| Formula | Space group | System | Functional | Remark | Result |
|---|---|---|---|---|---|
| wurtzite GaN with Zn on 16.7% of the cation sites and Zr on 16.7% of the cation sites | - | (0001) film at +2% biaxial strain, one quasi-random Ga32Zn8Zr8N48 cell, uniform polarization reversal through the layered hexagonal structure | DFT-PBEsol | not checked against measurements | ferroelectric switching barrier 260.6 meV per formula unit; energy of the switched state relative to the initial state, with the dopant sites unchanged -3.3 meV per formula unit; Psp (half the switching charge along c) 111.5 μC/cm² |
| aqueous HF etching of the Hf–O bond of Hf(OH)3-OY(OH)2(H2O) (cluster model of doped/mixed HfO2) | - | with 3 extra explicit water molecules and 1 M etchant, route where the new group first attaches to the metal | LC-ωPBE-D3(BJ)/SMD//B3LYP-D4 | this method missed its lab check; includes the metal's uptake of water; the metal may hold too few waters; forms with a further bridge, which can be much lower, were left out | G_rel of the reactant complex (RC) at 25 °C, with the infinitely separated reactants set to zero -123.3 kJ/mol; ΔG‡ of the second TS (Hf–O scission with H transfer, 25 °C) measured from the separated reactants -102.0 kJ/mol; ΔG of the product complex vs. separated reactants (25 °C) -132.8 kJ/mol |
| subsurface sulfur occupying an interstitial position in Al-terminated Al3Ti(110) | - | S: 1.4 at./nm², strongest-binding site 2.15–5 Å deep | rev-vdW-DF2 | metastable, as a structure with a displaced host atom lies over 1 eV lower | signed vertical distance of S above the clean slab's top atoms -5.19 Å; S–Ti NN distance 2.19 Å; S–Al NN distance 2.27 Å; partial charge on S from Bader analysis -2.12 e |
| HfZrO4 | Pc | Fe on Hf's site, net spin 6 μB at charge 0 and 5 μB at charge -1 | r²SCAN + one-dimensional multiphonon theory with HSE06 coupling | the same atoms are lower as another defect; the spin is unsure; the host also self-traps holes; from an extrapolated curve; near or past the s-wave limit, so it only shows fast capture; such values missed their lab check badly, and real capture can be far faster | hole capture cross-section σp at 300 K via direct multiphonon emission, defect charge q = -1 before capture 8.7e-15 cm² |
| hydroxylated anatase TiO2(001) slab with 4.7 terminally bound OH per nm² of surface | - | Si atom (bonded to 4 F, and to O of the surface) of intact adsorbed SiF4, coverage 0.78 × 10¹⁴ cm⁻² | r²SCAN+rVV10 | the real surface's full reconstruction is left out | smallest bonded Si–F distance 1.57 Å; largest bond length d(Si–F) 1.74 Å; bond length between adsorbate Si and surface O 1.66 Å; vertical offset Δz from the highest non-H atom of the pre-adsorption surface 0.6 Å |
| MoP | P-6m2 | self-supporting film (orientation (0001), thickness 3.02 nm), 19 atomic layers thick, Mo-terminated top and bottom, top side covered with 5.5 ordered H adatoms per nm², current in the [11-20] direction at 300 K | RPBE on rescaled r²SCAN geometries | not checked against measurements | ballistic conductance per width G/W at -0.2 eV relative to the Fermi level 20.7 G₀/nm; ballistic conductance per width G/W at -0.1 eV relative to the Fermi level 20.7 G₀/nm; ballistic conductance per width G/W at +0.1 eV relative to the Fermi level 19.8 G₀/nm; ballistic conductance per width G/W at +0.2 eV relative to the Fermi level 18.9 G₀/nm |
| GaN(0001) with 75 % F coverage relative to top-layer Ga | - | reaction Ga* + F* + HI(g) → GaI* + HF(g) at a top Ga atom (originally bonded to 3 N and 3 F), surface unit cell of 1.40 nm² | RPBE//r²SCAN+rVV10 | not checked against measurements; the polar slab has an unscreened field | ligand uptake energy (negative = exothermic) -0.63 eV |
| amorphous indium gallium oxide with an atomic In:Ga ratio of 2:1 | - | Ga atom (bonded to 5 O; 2.90 Å from the defect) at an O vacancy (charge +2; the missing O was bonded to 2 In and 1 Ga; nearest metals Ga at 2.0 Å, In at 2.3 Å, In at 2.6 Å, Ga at 2.9 Å and Ga at 3.7 Å) | HSE06 on r²SCAN geometries | such values missed their lab check; a learned potential made the glass | ⁷¹Ga quadrupolar coupling constant C_Q 10.8 MHz |
| baddeleyite-type HfO2 | - | substitutional La on the Hf site, charge +2, spin 3/2, about C1 symmetry, nucleus: O with 3 Hf at 2.09 to 2.24 Å and 1 O at 2.31 Å, 8.01 Å from the atom with the most spin | DFT-HSE06 | a lower, rearranged state exists | ¹⁷O isotropic hyperfine coupling constant -18.0 MHz; ¹⁷O dipolar hyperfine coupling T (A∥ = a_iso + 2T) -22.0 MHz; ¹⁷O quadrupole coupling constant -6.73 MHz; asymmetry parameter η 0.25; spin density integrated over the atom's Voronoi cell 0.413 electrons; s-orbital spin population in the atom's PAW sphere 0.010 electrons |
| H_i in a-Al-Sn-Zn-O (Al:Sn:Zn = 1:2:4) | - | mean over sites, EF = E_CBM, vs. ½H2 | HSE06 (relaxed in HSE06) | a learned potential made the glass; not checked against measurements; some of its traps are shallow in r2SCAN, and may ionise in a larger cell | E_f (q = -1) -0.05 eV |
| AlN:O (P6_3mc, N_O = 6.7×10²⁰ cm⁻³, substitutional on 1.39% of the N sublattice) | - | regularly spaced neutral dopants, constrained to the pristine r2SCAN cell, no SO coupling | LAK on r²SCAN geometries | not checked against measurements | electron Fermi energy (EF − Ec) from the unperturbed host band structure at the same carrier concentration 0.723 eV; N(EF) of the undoped host with rigid bands filled to the same electron concentration 2.2e+21 per eV per cm³ |
| GeH4 adsorbed on α-cristobalite SiO2(101) with 4.9 F per nm² | - | molecularly adsorbed at 0.61 per nm² | r²SCAN+rVV10 | - | Bader charge on the adsorbate (net, positive for electron loss) 0.02 e; change in vacuum level on adsorption -0.06 eV |
| rutile SnO2 | P42/mnm | Mg on Sn's site, net spin 3 μB at charge +1 and 2 μB at charge 0 | DFT-HSE06 | the same atoms are lower as another defect; the spin is unsure; from an extrapolated curve; such barriers missed their lab check, and real ones can be far lower | non-radiative hole-capture barrier by Marcus theory, starting from charge state 0 0.08 eV |
| N2OSi2 | Cmc2_1 | substitutional vanadium on the Si site, energetically preferred configuration in each charge state | DFT-r2SCAN | not checked against measurements | defect relaxation volume in charge state +1 at EF = E_VBM 2.4 Å3; relaxation volume of the defect with charge +1, electron chemical potential at the CBM 13.0 Å3; dΔE_f/dε for (001) in-plane biaxial strain (positive in tension), q = +1, εF = 0 at the VBM -38 meV/%; strain coefficient of the formation energy for uniaxial stress along [100], tension positive, charge state q = +1, EF = VBM -15 meV/% |
| 4H-SiC(000-1) with a single hydrogen atom chemisorbed on each first-layer C atom | - | etch step H2O2(g) → H2O (near the surface, with no covalent bond to it) + O (on the site's neighbour Si and a further C), with the surface's Si-C parted (the first reaction of H2O2 near the C-Si back bond of (*Si)3CH), 0.98 nm² supercell | rev-vdW-DF2//r²SCAN+rVV10 | not checked against measurements; on the hexagonally stacked one of this polytype's two terraces | pre-reaction adsorption energy (negative = favorable) -0.20 eV; energy change on forming the product from the separated reactants -2.01 eV |
| amorphous Ga-Zn oxide (Ga:Zn = 2:1) | - | 96 O atoms, defect-free, quenched sample 4 | DFT-r2SCAN | such values missed their lab check; a learned potential made the glass | absolute oxygen-17 quadrupolar coupling C_Q averaged over all oxygen atoms 4.74 MHz; magnitude of the ¹⁷O quadrupole coupling constant C_Q averaged over the 4 atoms with 2 metal nearest neighbors 4.85 MHz; magnitude of the ¹⁷O quadrupole coupling constant C_Q averaged over the 80 atoms with 3 metal nearest neighbors 5.10 MHz; magnitude of the ¹⁷O quadrupole coupling constant C_Q averaged over the 12 atoms with 4 metal nearest neighbors 2.31 MHz |
| amorphous indium zinc oxide with an atomic In:Zn ratio of 2:1 | - | O atom (bonded to 4 In at 2.08 to 2.31 Å), quenched structure 8, no defects | HSE06 on r²SCAN geometries | such values missed their lab check; a learned potential made the glass | ¹⁷O quadrupolar coupling constant C_Q -3.14 MHz |
| wurtzite ZnO | P63mc | Cu on Zn's site next to Mg on Zn's site, charge +1, spin 1, about C1 symmetry, nucleus: Zn with 4 O at 1.95 to 2.04 Å, 3.29 Å from the atom with the most spin | PBEsol on HSE06 geometries | - | quadrupole coupling constant of ⁶⁷Zn 9.19 MHz; spin density integrated over the atom's Voronoi cell 0.009 electrons |
| SiHI2 adsorbed at 6.4 CH nm⁻² precoverage on the Si-terminated tetragonal WSi2(112) surface | - | 1.24 nm² surface supercell | rev-vdW-DF2 | this method missed its lab check on clean surfaces; the surface itself rearranges; the layer rearranges into a higher form than its reference, and a lower one may exist | formation energy (gas-phase references: HI, SiH4, H2) -2.40 eV |
| clean Ru(0001) surface | - | band of the antisymmetric deformation of CH3 bonded to N (mixed with the umbrella of CH3 bonded to N; the higher in wavenumber of 2 such; 2 modes per cell) at the reacting site before the step NMe2* → NMe* + CH3* (earlier: NMe2 is adsorbed alone), 1.0 nm² supercell | DFT-PBEsol | not checked against measurements | out-of-plane IR intensity per cell 2.3 km/mol |
| YAG (Al5O12Y3) | Ia-3d | substitutional Be on the Y site | r²SCAN with HSE06 band edges + a polaron self-interaction correction | this method missed its lab check on levels | ZPL of the conduction-band-to-defect transition (initial charge state 0) 4.25 eV; E_rel (e⁻ capture at q = 0) 1.27 eV; mean phonon energy ħω for electron capture at q = 0 67 meV; lower bound on the electron–phonon coupling strength (Huang–Rhys S) for electron capture at defect charge 0 18.9; classical barrier for nonradiative electron capture in the 0 charge state 1.75 eV; spectral width of the emission at T = 300 K (e⁻ capture, initial q = 0) 0.74 eV |
| glassy SrTiO3 | - | reaction Sr-O + NH3 → Sr-NH2 + H-O of one molecule with one Sr-O bond, at one 2.5 Å bond picked as typical, with the attacked Sr bonded to 8 O, and the leaving O to 1 Ti and 4 Sr at angles of 87°, 95°, 104° and 105° to the bond | PBE0-D3(BJ) on r²SCAN+rVV10 geometries | barely checked against measurements; a learned potential made the glass; other bonds change too; probably about 0.2 eV too low, to judge by coupled cluster on molecules; the search is unsure in glasses with a metal; the attacked bond doesn't fully break | TS energy (relative to the isolated molecule and bare glass) 1.74 eV |
| SiH3SiH2* on Ni/Si-terminated NiSi(111) precovered with 6.9 Cl*/nm² | - | 1.16 nm² surface supercell | rev-vdW-DF2 | - | Bader charge on the adsorbate (net) 0.21 e; Δφ on adsorption -0.30 eV; ω_max of the adsorbate (harmonic) 2205 cm^-1 |
| bare Ge(100), with buckled dimers (p(2×2)) | - | surface Ge atom (bonded to H and 3 Ge; 0.5 Å below the adsorbate-free surface's top heavy atom) beside the adsorbed product of the step H2O → OH* + H* (H2O dissociates at a bond to H), coverage 0.78 per nm² | HSE06 ΔSCF on r²SCAN+rVV10 geometries | a 3p hole stands in for the 3d one; the product may have lower forms | BE(Ge 3d5/2) relative to E_vac of the surface prior to adsorption (single-line experimental calibration) 33.84 eV; Ge 3d5/2 core-level shift with respect to the substrate line 0.02 eV |